When K2GeH6 [Fm-3m] is calculated with hybrid DFT (HSE06), the theoretical Eg is 1.9 eV.
We ran TASK on GaSr2O3H [I4mm, tetragonal] and found that its electron effective mass is 0.48 mₑ.
When ZrAu2Cs2S3Se [P1, triclinic] is calculated with DFT-PBEsol, the wavenumber of the lowest-lying optical phonon at the Brillouin zone centre (negative if imaginary) is 25.41 cm-1, the average ε∞ is 6.233 and the long-wavelength index of refraction (isotropic average) is 2.497.
When CaMgBiI [R-3m] is calculated with mBEEF (remark: doubtful: it includes the strain energy of another functional's geometry), the formation energy is -1.1 eV per atom.
When ordered In0.5Ga0.5N [I-42d, tetragonal] (-0.5% biaxial strain in the (001) plane) is calculated with DFT-PBEsol, the volume per atom is 13 Å³/atom.
We ran DFT-PBEsol on CaRaSe2 [R-3m, rhombohedral] and found that its c33 is 73.01 GPa, its c44 is 33.65 GPa, its Poisson's ratio (Hill) is 0.261, its polycrystalline P-wave velocity is 3.676 km/s, its shear sound speed (polycrystalline) is 2.091 km/s and its Debye temperature derived from elastic moduli is 219.3 K.
When Ir3Ti2Sr [P4/mmm, tetragonal] is calculated with hybrid DFT (HSE06), the formation energy is -0.8 eV per atom.
We ran rMS-RPBEl on Al2Ta [Cmmm, orthorhombic] and found that its volume per atom is 16 Å³/atom.
We ran MS-PBEl on CrAsS4 [C2/m] (remark: doubtful: it includes the strain energy of another functional's geometry) and found that its formation energy is -0.3 eV per atom.
When ordered Cd0.6Zn0.4S [R3m, rhombohedral] is calculated with DFT (r2SCAN), the wavenumber of the lowest-lying optical phonon at the Brillouin zone centre (negative if imaginary) is 30.44 cm-1, the κl,avg (300 K) is 6.622 W/(m·K), the phonon thermal conductivity perpendicular to the c-axis at room temperature is 7.371 W/(m·K) and the mean κ_lat of the monoisotopic crystal at room temperature is 6.819 W/(m·K).
We ran r2SCAN+D3(BJ) on BN [F-43m] (+2% uniaxial strain along [001]) and found that its strain-induced change in total energy is 5.574 meV per atom and its tension-positive uniaxial stress is 15.36 GPa.
When AuMoV2 [P4/mmm, tetragonal] is calculated with hybrid DFT (HSE06), the theoretical Eg is 0.0 eV.